First-principles data

clean Si(111)-(2×2) adatom–rest-atom surface, surface Si atom (bonded to 3 Si, and to Cl of the adsorbate; 1.2 Å below the adsorbate-free surface's top heavy atom) beside reacted ZrCl4 (split into Cl3Zr (on Si) and Cl (on Si)), θ = 0.65 nm⁻² by r²SCAN ΔSCF on r²SCAN+rVV10 geometries (remark: its lab check passed, but had no case like this; the real surface's full reconstruction is left out; other products may be lower) → core-level Si 2p3/2 binding energy (from the vacuum level of the adsorbate-free surface, calibrated to one measured line) 105.00 eV, core-level Si 2p3/2 binding-energy shift (relative to the substrate's own line) 0.92 eV, initial-state part of the Si 2p3/2 shift (relative to the substrate's own line) 0.66 eV, final-state (screening) part of the Si 2p3/2 shift (relative to the substrate's own line) 0.26 eV
bare β-Si<sub>3</sub>N<sub>4</sub> (0001) surface, surface Si atom (bonded to 3 N, and to O of the adsorbate; 0.3 Å below the adsorbate-free surface's top heavy atom; Si-N 1.70 to 1.78 Å, Si-adsorbate O 1.71 Å) beside intact adsorbed hexafluoroacetylacetone (enol), θ = 0.67 nm⁻² by PBEsol ΔSCF on r²SCAN+rVV10 geometries (remark: its lab check passed, but had no case like this; the surface is metastable, as it has a lower form; at best metastable, as a reacted form is lower) → core-level Si 2p3/2 binding energy (from the vacuum level of the adsorbate-free surface, calibrated to one measured line) 107.82 eV, core-level Si 2p3/2 binding-energy shift (relative to the substrate's own line) 1.09 eV